Computed values

We ran GGA-PBEsol on Na₂BrI [P4/mmm] and found that its single-crystal elastic constant C33 is 40.11 GPa, its single-crystal elastic constant C44 is 7.53 GPa, its VRH Poisson's ratio is 0.270, its polycrystalline longitudinal sound velocity is 3.032 km s⁻¹, its transverse acoustic velocity v_T in polycrystalline form is 1.703 km s⁻¹ and its Θ_D (elastic) is 182.2 K.

When Rh₂CoRuAl₄ [R3̄m] is calculated with GGA-PBEsol, the single-crystal elastic constant C33 is 386.1 GPa, the single-crystal elastic constant C44 is 120.1 GPa, the VRH Poisson's ratio is 0.253, the polycrystalline longitudinal sound velocity is 6.960 km s⁻¹, the transverse acoustic velocity v_T in polycrystalline form is 4.003 km s⁻¹ and the Θ_D (elastic) is 567.5 K.

When ZrNiAuSi₂ [I4̄m2] (keeping the ZrNiCuSi₂ lattice) is calculated with HSE, the single-crystal elastic constant C33 is 405.3 GPa, the single-crystal elastic constant C44 is 105.9 GPa, the VRH Poisson's ratio is 0.340, the polycrystalline longitudinal sound velocity is 6.227 km s⁻¹, the transverse acoustic velocity v_T in polycrystalline form is 3.067 km s⁻¹ and the Θ_D (elastic) is 426.8 K.

We ran r²SCAN on Hf₄GaGeB₂ [P6̄m2] and found that its single-crystal elastic constant C33 is 198.6 GPa, its single-crystal elastic constant C44 is 89.80 GPa, its VRH Poisson's ratio is 0.230, its polycrystalline longitudinal sound velocity is 4.705 km s⁻¹, its transverse acoustic velocity v_T in polycrystalline form is 2.787 km s⁻¹ and its Θ_D (elastic) is 355.6 K.